Calculated properties

With r2SCAN+rVV10, we obtain for the reaction SiCl4(g) + H* → SiCl3* + HCl(g) (exchange with a surface group; the two bonds swap partners) at a surface Ge atom next to Si on (2×1) phase of H-covered Si(001) (in-plane supercell area 2.36 nm²) a length of the new Si-Ge bond in the product of 2.37 Å.
With r2SCAN+rVV10, we obtain for the reaction Ge-H* + SiH3Me → Ge-SiH2Me* + H2 (SiH3Me = methylsilane) on Ge(100)-(2×1):H with one H per dimer atom (in-plane cell area 1.28 nm²) (remark: other bonds change too) a length of the new Si-Ge bond in the product of 2.39 Å.